compound; symmetry; case; method; remark; result; expt.
rhombohedral BaSrSbI; R3m; -; HSE06; -; "lattice constant a 4.969 Å; lattice constant c 24.33 Å; density 4.534 g/cm³; mean distance to the nearest neighbour 3.409 Å; shortest distance between two atoms 3.290 Å"; -
monoclinic SiSe2 (silicon diselenide); P21/c; -; LDA; doubtful: it includes the strain energy of another functional's geometry; energy of formation -0.36 eV per atom; SiSe2 (phase not stated): formation enthalpy = -177.6 kJ/mol (single crystal, 298.15 K, fluorine combustion calorimetry)
tetragonal BaLaO; P4/nmm; substitutional sulfur on the oxygen site, 1 in every 8 substituted; r²SCAN+rVV10; -; density of states within about 0.4 eV of the Fermi level 1.143 states/eV per atom; -
LaAuS2; C2/m; (010) surface, 9.2 Å film; r²SCAN+D3(BJ); -; ionization potential 5.37 eV; -
trigonal ordered PtSe1.6Te0.4; P3m1; neutral selenium-site vacancy (site 8 of 8), 45-atom simulation cell, with respect to the elemental phases; r2SCAN; doubtful: it includes the strain energy of another functional's geometry; defect formation energy 1.67 eV; -
trigonal ZrMo3S5Te3; P3m1; neutral sulfur interstitial, calculated in a cell of 36 atoms; HSEsol; doubtful; net spin moment of the cell 1.796 μB; -
Ti3Fe5RuSi3; Imm2; -; r2SCAN; -; "transverse speed of sound in a polycrystal 4.741 km/s; elastic Debye temperature 690.6 K"; -
orthorhombic MgCd2SSe2 (010) surface; Imm2; film 12.6 angstroms in thickness; PBEsol+D3(BJ); -; calculated band gap 1.60 eV; -
FeIr2Rh; -; slab cut parallel to the (100) plane, ~8 Å slab cut parallel to the {110} planes of the tetragonal parent structure; PBEsol; -; "lattice constant a 3.776 Å; lattice constant b 7.457 Å; mean distance to the nearest neighbour 2.581 Å; height between the outermost atoms 5.525 Å"; -
Fr2VOF5; I4mm; N substituting for O, 1 in 4; r2SCAN; doubtful: the run may have ended in a false, metastable or unconverged electronic or spin state; substitution energy 5.58 eV; -
orthorhombic LaZn4; Cmcm; neutral zinc-site vacancy (site 3 of 3), calculated in a cell of 30 atoms; r2SCAN; -; density of states within about 0.4 eV of the Fermi level 0.593 states/eV per atom; -
trigonal LiRhSe2 (10-10) surface; P-3m1; film 13.0 angstroms in thickness; MS2; -; calculated smallest direct gap 0.603 eV; -